compound	space group	theory	result
hexagonal Ba₄Zn₃Si₅	P-6m2	DFT-r2SCAN	n(Ba 5p) per atom summed over filled states 6.0; centroid of the occupied Ba 5p PDOS (EF = 0) -13.63 eV; n(Zn 3d) per atom summed over filled states 10; centroid of the occupied Zn 3d PDOS (EF = 0) -7.31 eV; n(Si 3p) per atom summed over filled states 3.8; centroid of the occupied Si 3p PDOS (EF = 0) -2.16 eV
Y2InGa9	P4/mmm	DFT-r2SCAN	free-carrier plasma energy without interband screening 5.91 eV; minimum unscreened ħω_p over polarizations 5.28 eV; lowest volume plasmon energy Ep 13.72 eV; plasmonic quality factor −ε1/ε2 at 633 nm 1.1; percentage of solar radiation absorbed by an opaque slab 19 %; visible light transmittance of a 10 nm film 11 %
orthorhombic BaMn₂Ti₂O₇	Imm2	r²SCAN+U	absolute value of eQV_zz/h at the manganese nucleus 23.5 MHz; maximum manganese nuclear quadrupole resonance (NQR) frequency 6.57 MHz; principal EFG component Vzz at the Ti site 3.42 ×10²¹ V/m²; asymmetry parameter of the electric field gradient at Ti 0.05; absolute value of eQV_zz/h at the titanium nucleus 20.4 MHz; maximum titanium nuclear quadrupole resonance (NQR) frequency 4.37 MHz
monoclinic Ti₅WC₆	C2/m	DFT-r2SCAN	n(Ti 3d) per atom summed over filled states 2.7; n(W 5d) per atom summed over filled states 4.5; n(C 2p) per atom summed over filled states 3.4; centroid of the occupied C 2p PDOS (EF = 0) -3.86 eV
orthorhombic Sr₂ZnSbAs	Cmc2₁	r²SCAN+rVV10	∂Eg/∂p -20.9 meV/GPa; theoretical band-gap deformation potential dE_g/d ln V 0.81 eV; theoretical direct-gap volume deformation potential aV 0.62 eV; bulk modulus under hydrostatic loading 38.9 GPa
hexagonal ScRuGa	P-62m	DFT-r2SCAN	average Bader volume of Sc 10.6 Å³; average Bader volume of Ru 22.4 Å³; average Bader volume of Ga 16.4 Å³
C24H38Br2NiO2P2	P-1	DFT-HSE06	theoretical direct band gap 3.65 eV; theoretical band gap with SOC 3.57 eV
orthorhombic Sr₂AuSn₆	Amm2	DFT-r2SCAN	average Bader volume of Sr 20.5 Å³; average Bader volume of Au 28.4 Å³; average Bader volume of Sn 32.4 Å³